[r2SCAN meta-GGA] BaYS2 (R-3m): E_surf for the lowest-energy termination of the most easily formed face = 0.54 J/m2, work function of the most stable termination of the lowest-energy surface = 1.76 eV
[r2SCAN meta-GGA] CaY2S3 (I4/mmm): E_surf for the lowest-energy termination of the most easily formed face = 0.48 J/m2, work function of the most stable termination of the lowest-energy surface = 1.97 eV
[r2SCAN meta-GGA] BaMo2As2 (I4/mmm): E_surf for the lowest-energy termination of the most easily formed face = 0.64 J/m2, work function of the most stable termination of the lowest-energy surface = 1.84 eV
[r2SCAN meta-GGA] RaYS2 (R-3m): E_surf for the lowest-energy termination of the most easily formed face = 0.50 J/m2, work function of the most stable termination of the lowest-energy surface = 1.64 eV
[r2SCAN meta-GGA] CaYS2 (R-3m): E_surf for the lowest-energy termination of the most easily formed face = 0.63 J/m2, work function of the most stable termination of the lowest-energy surface = 2.03 eV
[r²SCAN+rVV10] SrLa2C6 (Fmmm): E_surf for the lowest-energy termination of the most easily formed face = 0.56 J/m2, work function of the most stable termination of the lowest-energy surface = 2.33 eV